Calculated properties

Within rev-vdW-DF2, (CH3)2NNH2 adsorbed on (CH3)3CN-precovered Mo(110) with 2.9 (CH3)3CN per nm² (slab cell with a surface area of 1.75 nm²) is found to have a Bader net charge Q_ads of -0.02 e, a work function shift upon adsorption of -0.35 eV and a maximum harmonic vibrational wavenumber of the adsorbate of 3313 1/cm. Within rev-vdW-DF2, NO adsorbed on CH2CHCH2-precovered Ir(111) with 2.9 CH2CHCH2 per nm² (slab cell with a surface area of 1.03 nm²) is found to have a Bader net charge Q_ads of -0.68 e, a work function shift upon adsorption of 0.27 eV and a maximum harmonic vibrational wavenumber of the adsorbate of 1339 1/cm. adsorbed SiHCl2 on NiSi(111) (mixed Ni/Si termination, CH2CHCH2 precoverage 1.7 nm⁻²) (slab cell with a surface area of 1.16 nm²) was studied in rev-vdW-DF2, where its Bader net charge Q_ads equals -0.27 e, its work function shift upon adsorption equals 0.41 eV and its maximum harmonic vibrational wavenumber of the adsorbate equals 2146 1/cm. Within rev-vdW-DF2, Rh(C2H4)2* on Rh(100) is found to have a Bader net charge Q_ads of -0.08 e, a change in work function due to adsorption of one adsorbate per 1.16 nm² of -0.79 eV and a maximum harmonic vibrational wavenumber of the adsorbate of 3089 1/cm. Within rev-vdW-DF2, Al/Ru-terminated RuAl(110) with adsorbed CH2C(O)CHC(CH)O is found to have a Bader net charge Q_ads of -1.99 e, a change in work function due to adsorption of one adsorbate per 1.01 nm² of -0.15 eV and a maximum harmonic vibrational wavenumber of the adsorbate of 3107 1/cm.